DFT results

r²SCAN run on Mg2ZnO3 in P-3m1, (11-20) surface, 6.0 Å film finished: electron affinity = 3.08 eV
LDA run on ZrSnS4 in C2/m, ultrathin sheet, number of layers: 2 finished: electron affinity = 6.45 eV
HSE06+D3(BJ) run on Lu4S5O (100) surface in C2, 9.8 Å thin film finished: electron affinity = 2.66 eV
GGA-PBE run on rock-salt CsCl (110) surface, 12.2 Å thin film finished: electron affinity = 1.24 eV